Calculated properties

| compound | symmetry | case | method | result |
|---|---|---|---|---|
| ordered Hf<sub>0.5</sub>Ti<sub>0.5</sub>N | R-3m | (11-20) face, 9.3-Å-thick slab | DFT (PBEsol) | density of states N(E) averaged over approximately E<sub>F</sub> ± 0.2 eV 0.410 states/eV per atom |
| Ti<sub>2</sub>RhCo<sub>5</sub> | I4/mmm | - | r2SCAN meta-GGA | lattice constant a 5.080 Å; unit-cell parameter c 7.212 Å |
| PtAu | Pmmn | - | r2SCAN meta-GGA | mean atomic volume 16 Å³/atom |
| Y<sub>3</sub>NiIn<sub>2</sub>Ga<sub>3</sub> | P-62m | - | MACE-MPA-0 (machine-learned potential) | bulk elastic modulus 69 GPa |